bare NiAl(110), O atom (in C5CrO5; bonded to C; one of 4 alike) of reacted Cr(CO)6 (split into C5CrO5 (on Al and Ni) and CO (on Ni)), coverage 1.08 per nm² / r2SCAN+rVV10 (remark: other products may be lower) / bond length O-C 1.15 Å / height above the adsorbate-free surface's top heavy atom 2.9 Å
interstitial H in amorphous In-Zn oxide (In:Zn = 1:2), 156-atom sample no. 2 / r2SCAN + transition-state theory (remark: a learned potential made the glass; the activation energy is too high, to judge by measurements; corrected for the glass's own relaxation) / activation energy of the defect's diffusivity (charge +1, 100 to 400 °C) 1.37 eV / log10 of the diffusivity's Arrhenius prefactor in cm²/s (charge +1, 100 to 400 °C) -1.3
reaction Al(acac)(CH3)2* → Al(acac)(CH3)* + CH3* on Mo(111), acac: acetylacetonate / r2SCAN+rVV10//rev-vdW-DF2 (remark: the same calculation in rev-vdW-DF2 missed its lab check) / activation barrier from the adsorbed reactant 0.71 eV / energy of the transition state relative to the gas-phase reactant -2.89 eV
the gas-phase reaction Si(CH3)2(N(CH3)2)2 + SiH3NHSiH3 → Si(CH3)2(N(CH3)2)(N(SiH3)2) + HN(CH3)2, second reactant: a molecular model of an imide bridge; surface modeled: silicon nitride / r2SCAN-D4//ωB97X-D3(BJ) (remark: not checked against measurements) / reaction enthalpy at 298 K -20.9 kJ/mol
alpha-quartz silica (P3221), N-Sn pair (N_O–Sn_Si), charge -1 / r²SCAN (remark: such values missed their lab check) / initial-state Si 2p binding-energy shift from the perfect crystal (one atom 3.4 Å from the defect's centre) -1.08 eV / initial-state O 1s binding-energy shift from the perfect crystal (one atom 3.4 Å from the defect's centre, the lower in value of 2 sorts there) -1.18 eV / initial-state O 1s binding-energy shift from the perfect crystal (one atom 3.4 Å from the defect's centre, the higher in value of 2 sorts there) -0.77 eV / initial-state Si 2p binding-energy shift from the perfect crystal (one atom 3.5 Å from the defect's centre) -0.66 eV / initial-state O 1s binding-energy shift from the perfect crystal (one atom 3.7 Å from the defect's centre) -0.86 eV / initial-state Si 2p binding-energy shift from the perfect crystal (one atom 3.9 Å from the defect's centre) -0.86 eV
V_O near the a-Al2O3/a-SiO2 interface, 3.7 Å into the amorphous Al2O3 from interface 1, at a site bonded to 3 Al / HISS (remark: one site in one model; shallow levels aren't counted; includes a wider rearrangement of the stack; a lower structure may be missing) / stable charge with the Fermi level at the VBM of amorphous Al2O3 2 e / stable charge with the Fermi level at the CBM of amorphous Al2O3 0.00 e
O atom elimination from SiO2 upon gas-phase electron capture to leave the SiO⁻ anion / CCSD(T)//ωB97X-D3(BJ) (remark: not checked against measurements) / thermochemical threshold energy at 0 K 4.26 eV
the gas-phase reaction [VF4]2 → 2 VF4 / ωB97M-V//PBE0-D3(BJ) (remark: not checked against measurements; a ground state's spin is unsure) / dissociation enthalpy at 298 K 45.7 kJ/mol / Gibbs energy of reaction at 298 K and 1 bar -10 kJ/mol / Gibbs energy of reaction at 500 K and 1 bar -49 kJ/mol / Gibbs energy of reaction at 700 K and 1 bar -85 kJ/mol
the gas-phase protolysis IrCl(CO)3 + CH3OH → Ir(CH3O)(CO)3 + HCl / CCSD(T)//ωB97X-D3(BJ) (remark: the same calculation in ωB97M-V missed its lab check on transition metals' reaction enthalpies) / reaction enthalpy at 298 K 86.9 kJ/mol
the aqueous cleavage of the Si-O bond of Si(OSiH3)(OH)2-OSiH3 (a cluster model of SiO2) by HF, 3 further explicit waters, etchant at 1 mol/L, associative path / ωB97M-V/C-PCM//B3LYP-D4 (remark: this method missed its lab check; the change with temperature is unreliable) / log10 of the Eyring rate per bond in s⁻¹ (80 °C, 1 mol/L of etchant) 1.8
beta-silicon nitride (P63/m), C-O pair (C_N–O_N), charge 0, on the N site with 3 Si at 1.73 to 1.74 Å and the N site with 3 Si at 1.73 Å, atom: Si with 1 C at 1.71 Å, 2 N at 1.73 Å and 1 O at 1.86 Å, 1.7 Å from the defect / r2SCAN ΔSCF (remark: such values missed their lab check; the frozen core may make Si's shifts 10 to 20% too large) / core-level Si 2p binding-energy shift (relative to the perfect crystal) -0.29 eV / initial-state part of the Si 2p shift (relative to the perfect crystal) -0.16 eV / final-state (screening) part of the Si 2p shift (relative to the perfect crystal) -0.13 eV
HfO2 (hafnium oxide), O primary knock-on atom (PKA), monoclinic baddeleyite structure, axes a < b < c, β = 99°, bonded to 3 Hf, 192-atom cell at 0 K, kicked about 3° off the line of one of its bonds, away from that neighbour, 33° from pointing at a bonded neighbour, 112° from the c axis, on a line that passes 1.0 Å from the O atom 2.3 Å ahead / r2SCAN molecular dynamics (remark: not checked against measurements) / energy stored in the relaxed damage (after a recoil of 29.7 eV) 4.83 eV
TaCl5 adsorbed on amorphous Al2O3 with 7.2 F per nm², coverage 0.90 per nm², intact / rev-vdW-DF2//r2SCAN+rVV10 (remark: not checked against measurements; one small patch, and a learned potential made the glass; the surface is metastable, as it has a lower form; a bond of the surface opens) / adsorption energy (negative if bound) -1.28 eV
gas-phase reaction SiH2(NMe2)2 + HF → SiHF(NMe2)2 + H2 / CCSD(T)//PBE0-D3(BJ) / reaction enthalpy at 298 K -152.6 kJ/mol
alpha-gallium nitride, Fe-H pair (Fe_Ga–H_i), charge +1, spin 5/2, about C3v symmetry, nucleus: H with 1 N at 1.01 Å and 1 Fe at 2.04 Å, part of the defect, 2.04 Å from the atom with the most spin / HSE06 / principal ¹H hyperfine value (smallest in size) -11.0 MHz / principal ¹H hyperfine value (middle in size) -11.0 MHz / principal ¹H hyperfine value (largest in size) 15.4 MHz
clean TiN(100), reaction [C2H5O]* + Ru(EtCp)2 → EtCp* + [C2H5O]Ru(EtCp) (Ru(EtCp)2 = bis(ethylcyclopentadienyl)ruthenium) at a full inhibitor layer of ethanol (bound by EtOH → C2H5O* + ½ H2; 6.7 per nm²), 1.78 nm² cell / rev-vdW-DF2//r2SCAN+rVV10 (remark: not checked against measurements; from a constrained structure, not a true saddle) / transition-state energy (relative to the separated reactants) 8.31 eV / activation barrier (from the adsorbed state) 8.86 eV